DFT results

DFT (r2SCAN) run on Rb2NaTiOF5 (#107) finished: V_zz(O) = -2.40 ×10²¹ V/m², quadrupole asymmetry parameter for oxygen = 0.00, magnitude of C_Q(O) = 1.48 MHz, highest O NQR frequency = 0.445 MHz
DFT (r2SCAN) run on MoMnSi (#189) finished: Mo 4d partial density of states at the Fermi level per eV per Mo atom = 0.51, Mn 3d partial density of states at the Fermi level per eV per Mn atom = 0.36, Si 3p partial density of states at the Fermi level per eV per Si atom = 0.062
r²SCAN + spin-orbit coupling run on spinel magnesium indium sulfide finished: SOC-induced valence-band spin splitting = 0.00 meV, valence-band spin-splitting constant = 0.00 eV Å, spin-orbit split-off energy of the conduction band = 0.009 eV, spin splitting of the conduction band = 0.00 meV, linear spin-splitting coefficient of the conduction band = 0.00 eV Å
DFT (r2SCAN) run on LaMg4Zn2 (#65) finished: formation energy per atom = -0.20 eV/atom
DFT (r2SCAN) run on MnAu12Al6 (#148) finished: Mn 3d partial density of states at the Fermi level per eV per Mn atom = 0.18, Au 5d partial density of states at the Fermi level per eV per Au atom = 0.077, Al 3p partial density of states at the Fermi level per eV per Al atom = 0.38
r²SCAN+rVV10 run on Na2MgPo2 (#72) finished: avg. Bader charge (Na) = 0.84 e, avg. Bader charge (Mg) = 1.56 e, avg. Bader charge (Po) = -1.62 e
r²SCAN+rVV10 run on TlSbH2Cl8 (#2) finished: energy spacing of the two uppermost valence bands = 0.02 eV
r²SCAN+rVV10 run on C3N (#65) finished: interband imaginary permittivity ε″ at 0.5 eV = 9.8, interband imaginary permittivity ε″ at 0.75 eV = 6.6, interband imaginary permittivity ε″ at 1 eV = 5.0, interband imaginary permittivity ε″ at 1.25 eV = 4.1, interband imaginary permittivity ε″ at 1.5 eV = 3.6, interband imaginary permittivity ε″ at 2 eV = 3.0